Calculated properties

| Compound | Symmetry | Functional | Result |
|---|---|---|---|
| BaRh2Ga2 | Fddd, no. 70 | r²SCAN | dNN(Rh–Ga) 2.43 Å; dNN(Ba–Rh) 3.42 Å |
| Hg3ZrTe2Br6 | C2/m, no. 12 | r²SCAN+rVV10 | dNN(Zr–Br) 2.63 Å; dNN(Hg–Te) 2.71 Å |
| BHSe | C2/m | r²SCAN+rVV10 | dNN(B–H) 1.19 Å; dNN(B–Se) 2.08 Å |
| GdMg2MnH8 | P-3m1 | r²SCAN | dNN(Mn–H) 1.61 Å; dNN(Mg–H) 1.97 Å; dNN(Gd–H) 2.36 Å |
| NiAg2Zn3 | Cmmm, no. 65 | r²SCAN | dNN(Ni–Zn) 2.49 Å; dNN(Ag–Zn) 2.59 Å |
| ScCrBr6 | P-31c, no. 163 | r²SCAN+U+rVV10 | dNN(Cr–Br) 2.52 Å; dNN(Sc–Br) 2.64 Å |
| Li2MoOF5 | Cm, no. 8 | r²SCAN+U | dNN(Mo–O) 1.69 Å; dNN(Li–F) 1.94 Å; dNN(Mo–F) 1.97 Å |
| Co2RuZnN | P4/mmm | r²SCAN | dNN(Co–N) 1.87 Å; dNN(Ru–N) 1.98 Å; dNN(Ru–Zn) 2.65 Å |
| La2SiCl2 | R-3m | r²SCAN+rVV10 | dNN(La–Cl) 2.96 Å; dNN(La–Si) 3.05 Å |
| Ca5ScMg6 | Immm | r²SCAN | dNN(Sc–Mg) 3.20 Å; dNN(Ca–Mg) 3.32 Å |
| Ba6Ni7F26 | Immm, no. 71 | r²SCAN+U | dNN(Ni–F) 1.95 Å; dNN(Ba–F) 2.59 Å |
| Ti3FeCo4 | P4/mmm, no. 123 | r²SCAN | dNN(Fe–Co) 2.50 Å; dNN(Ti–Co) 2.57 Å |